DFT results

[harmonic transition-state theory on optB88-vdW//rev-vdW-DF2] reaction Ru(dmbd)(CO)3* → Ru(CH3C(CH)C(CH2)CH3)(CO)3* + H* on Ru(0001) precovered with 10.1 H per nm², 1.59 nm² cell, dmbd: 2,3-dimethylbutadiene (remark: the same calculation in rev-vdW-DF2 missed its lab check on clean surfaces' barriers; the search may have missed a lower arrangement of the layer; may be too fast, as any rise to the separated fragments isn't counted): log10 of the forward rate constant in s⁻¹ (200 °C) = 6.8, log10 of the forward rate constant in s⁻¹ (300 °C) = 8.0, log10 of the forward rate constant in s⁻¹ (400 °C) = 8.8, log10 of the reaction probability per collision from the gas (300 °C, if the layer doesn't block it) = 0.0
[harmonic transition-state theory on optB88-vdW//rev-vdW-DF2] H₂O* → OH* + H* on Mo(110) already carrying 15.2 × 10¹⁴ O adatoms/cm², surface cell area 1.12 nm² (remark: the same calculation in rev-vdW-DF2 missed its lab check on clean surfaces' barriers; the surface itself rearranges; the barrier may be too high, as the path starts above the reactants' lowest state; the layer rearranges into a higher form than its reference, and a lower one may exist): log10 of the forward rate constant in s⁻¹ (200 °C) = -29.1, log10 of the forward rate constant in s⁻¹ (300 °C) = -21.9, log10 of the forward rate constant in s⁻¹ (400 °C) = -16.8, log10 of the backward rate constant in s⁻¹ (300 °C, per site at unit coverages) = -13.9